Formula & Symmetry & Case & Method & Remark & Result \\
\hline
Zr$_4$Al$_3$ & P6/mmm & V_Zr–V_Al complex & r2SCAN + transition-state theory with r2SCAN vibrations & this method missed its lab check on diffusion in compounds; uses lower magnetic states in which it wasn't relaxed & log10 of the defect's own diffusion coefficient in cm²/s at 300 °C (in the basal plane) -16.2 \\
unsupported (112) nanosheet comprising 8 cationic layers of t-Hf$_{0.5}$Zr$_{0.5}$O$_2$ (P42/nmc) & - & indexed on a 3.6 × 3.6 × 5.2 Å cell, Hf and Zr in alternate planes, at +3% biaxial strain, bare & r2SCAN+rVV10 & not checked against measurements; it may have no barrier to the lower form; only metastable & effective coordination number in cation layer 1 (counted from the surface, mean of both faces) 4.75; effective coordination number in cation layer 2 (counted from the surface, mean of both faces) 5.7; effective coordination number in cation layer 3 (counted from the surface, mean of both faces) 6.8; effective coordination number in cation layer 4 (counted from the surface, mean of both faces) 6.4 \\